{"formula": "HfTiO4", "sg": "I-4m2", "case": "(100) surface, 5.9 Å film", "xc": "MACE-MPA-0 (machine-learned potential)", "specific surface energy [J m⁻²]": 0.76}
{"formula": "YVO4", "sg": "I41/amd", "case": "(100) surface, 3.6 Å film", "xc": "PET-MAD-S 1.6 (machine-learned potential)", "specific surface energy [J m⁻²]": 0.74}
{"formula": "sodium yttrium sulfide (NaYS2)", "sg": "R-3m", "case": "(11-20) slab, 3.9 Å film", "xc": "GGA-PBE", "remark": "doubtful: it includes the strain energy of another functional's geometry", "specific surface energy [J m⁻²]": 0.64}
{"formula": "NiCuAl2", "sg": "P4/mmm", "case": "(110) slab, 8.2 Å film", "xc": "GGA-PBEsol", "specific surface energy [J m⁻²]": 1.51}
{"formula": "FeB-type titanium monosilicide", "sg": "Pnma", "case": "(010) slab, 3.6 Å film", "xc": "RPBE", "remark": "doubtful: it includes the strain energy of another functional's geometry", "specific surface energy [J m⁻²]": 1.75}
{"formula": "GaAlNAs", "sg": "P3m1", "case": "(11-20) slab, 5.3 Å film", "xc": "PBEsol+D3", "remark": "doubtful: it includes the strain energy of another functional's geometry", "specific surface energy [J m⁻²]": 0.72}
{"formula": "ordered InP0.6Sb0.4", "sg": "R3m", "case": "(11-20) slab, 4.3 Å film", "xc": "r²SCAN", "specific surface energy [J m⁻²]": 0.42}
{"formula": "Pb5S4Se", "sg": "I4/mmm", "case": "(110) surface, 8.8 Å film", "xc": "DFT-LDA", "remark": "doubtful", "specific surface energy [J m⁻²]": 0.32}